First-principles data

cubic RhAl (space group #221), Fe in solid solution, element-rich limits at μi = μi(pure element) or where a vacancy formation energy reaches zero, other compounds neglected
functional: RPBE on r2SCAN geometries
remark: the same calculation in r2SCAN missed its lab check; this route is in doubt
equilibrium activation energy Q for diffusion via Rh vacancies in the Rh-rich limit, measured from its lowest-energy site: 6.34 eV
Al-rich equilibrium activation enthalpy of diffusion via V_Rh, with its most stable site as the zero of energy: 3.50 eV